Mg on Si's site in 3C-SiC in F-43m (3C polytype, charge +1, spin 3/2, about Td symmetry) was studied in DD-PBE0 on HSE06 geometries, where its net spin on all the C atoms equals 2.74 electrons, its net spin on all the Mg atoms equals 0.15 electrons and its net spin on all the Si atoms equals 0.11 electrons.